1. monoclinic hafnium(IV) oxide, O interstitial, charge 0, on the O site with 3 Hf at 2.04 to 2.14 Å, atom: Hf with 8 O at 2.07 to 2.29 Å, 2.2 Å from the defect: r²SCAN ΔSCF (remark: such values missed their lab check, which had only other elements; the frozen core may make Hf's shifts 10 to 20% too large) core-level Hf 4f binding-energy shift (relative to the perfect crystal) 0.26 eV, initial-state part of the Hf 4f shift (relative to the perfect crystal) 0.30 eV, final-state (screening) part of the Hf 4f shift (relative to the perfect crystal) -0.04 eV